zincite (ZnO), N_O-Ag_Zn, charge +2, spin 1, about Cs symmetry, nucleus: Zn with 4 O at 1.92 to 2.11 Å, 2.89 Å from the atom with the most spin, mean of 2 alike
functional: r2SCAN on HSE06 geometries
remark: the isotropic part lacks core polarization
isotropic part of the zinc-67 hyperfine coupling: 6.03 MHz
b(⁶⁷Zn) (hyperfine convention A∥ = a + 2b): 1.17 MHz